{"formula": "bare TiSi2 (001) substrate (C54 phase)", "case": "surface Ti atom (bonded to H and 7 Si, and to C and Al of the adsorbate; 0.1 Å above the adsorbate-free surface's top heavy atom) beside intact adsorbed AlMe2Cl, surface concentration Γ = 0.64 nm⁻²", "xc": "r2SCAN+rVV10", "remark": "the thin slab distorts; the surface is metastable, as it has a lower form; at best metastable, as a reacted form is lower", "Ti-H bond distance [Å]": 2.15, "length of the shortest titanium–silicon bond [Å]": 2.57, "longest Ti–Si bond [Å]": 2.91, "surface–adsorbate Ti–C bond length [Å]": 2.48, "surface–adsorbate Ti–Al bond length [Å]": 2.95}
{"formula": "clean TiN(100) surface", "case": "surface Ti atom (bonded to H and 5 N; 0.1 Å below the adsorbate-free surface's top heavy atom; one of 2 alike) beside intact adsorbed SiH3(NiPr2), surface concentration Γ = 0.86 nm⁻²", "xc": "r2SCAN+rVV10", "Ti-H bond distance [Å]": 1.95, "length of the shortest titanium–nitrogen bond [Å]": 2.03, "longest Ti–N bond [Å]": 2.21}